1. CH2CHO on the (0001) surface of ruthenium: rev-vdW-DF2 nearest surface Ru distance from adsorbate C 2.21 angstrom, nearest surface Ru distance from adsorbate O 2.18 angstrom, longest carbon-hydrogen bond length in the adsorbate 1.13 angstrom, adsorbate C–C bond length 1.44 angstrom, length of the C–O bond in the adsorbed state 1.36 angstrom